DFT results

compound, space group, method, result
Pd3InSn2, Cmcm, DFT (r2SCAN), absorptive part of the interband relative permittivity at 0.5 eV 72; absorptive part of the interband relative permittivity at 0.75 eV 44; absorptive part of the interband relative permittivity at 1 eV 26; absorptive part of the interband relative permittivity at 1.25 eV 13; absorptive part of the interband relative permittivity at 1.5 eV 8.6; absorptive part of the interband relative permittivity at 2 eV 8.0
Ni2VGa, P4/mmm, DFT (r2SCAN), absorptive part of the interband relative permittivity at 3 eV 16; absorptive part of the interband relative permittivity at 5 eV 8.9